AlGaWO6 (P-31c) by PET-OMat-S+D3(BJ) (machine-learned potential) → lowest zone-centre optic mode frequency (negative when imaginary) 74.97 cm^-1
Al7As3Sb4 (R3), on the lattice of Ga7As3Sb4 by HSE06 hybrid DFT → calculated minimum direct energy gap 2.363 eV
monoclinic Cu2 O10 P2 U1 (C2/m) by HLE17 → maximum site-projected spin moment 0.605 μB
orthorhombic Ag8 In5 Ni1 (Amm2) by r2SCAN meta-GGA → mean atomic volume 18.6 Å³/atom
trigonal As5 B2 In4 Sb1 (P3m1) by BEEF-vdW → C44 20.44 GPa, νH 0.348, Vickers hardness (empirical model) 2.581 GPa, polycrystalline longitudinal elastic wave velocity vl 3.740 km s⁻¹, S-wave velocity of the polycrystalline material 1.804 km s⁻¹, Debye temperature ΘD from the average sound velocity 204.5 K
BaEu2Cu6Al3 (C2/m), +1.2% biaxial strain in the (010) plane by DFT (PBEsol) → a-axis lattice constant 7.456 Å, b lattice parameter 12.69 Å, c 5.782 Å, theoretical density 6.082 g/cm3, average nearest-neighbor distance ⟨dNN⟩ 2.594 Å, shortest Cu–neighbor distance in the first coordination shell 2.462 Å
orthorhombic Fe5 Ni6 Pd1 (Cmmm) by DFT (PBEsol) → net spin moment 1.45 μ_B/atom
orthorhombic Au2 Fe4 Pt1 (Cmmm) by PBEsol+DMFT → maximum long-time d-shell magnetic moment in the paramagnetic phase 2.306 μB, largest instantaneous d-electron local moment 2.623 μB
orthorhombic Fe3 Mn1 Ni1 Pd3 (Pmm2), at a pressure of 4 GPa by r2SCAN meta-GGA → first-shell Fe bond distance (max.) 2.841 Å, relative volume change -2.173 %
rhombohedral Cu3 S2 Se1 (R3m) by DFT-LDA → mean atomic volume 17.2 Å³/atom
tetragonal Co1 Pt9 W2 (P4/mmm) by PET-OMat-S (machine-learned potential) → E_f -0.14 eV atom⁻¹
hexagonal As1 Pd1 Sr1 (P6̄m2) by PET-MAD-S 1.6 (machine-learned potential) → B0 68 GPa
Zr3Si5C8 (P3m1) by DFT-LDA → calculated minimum direct energy gap 0.763 eV
tetragonal Ir2 Nb3 (P4/mmm), cell parameters taken from V₃Ir₂ by LAK (remark: doubtful) → near-Fermi-level density of states (DOS, window half-width ≈ 0.2 eV) 0.692 states/eV per atom
CO2 (Pa-3) by r2SCAN+D3(BJ) → lowest zone-centre optic mode frequency (negative when imaginary) 73.44 cm^-1
monoclinic La2 Na1 S4 Tl1 (P2/m) by r2SCAN meta-GGA → hole eff. mass (directional harmonic avg.) 0.416 m_e